First-principles data

| formula | symmetry | system | theory | energy relative to the unstrained cell [meV/atom] | mean in-plane stress, positive in tension [GPa] |
|---|---|---|---|---|---|
| ScGe2SbTe5 | P3m1 | +1% biaxial strain in the (0001) plane | rev-vdW-DF2 | 1.432 | 0.808 |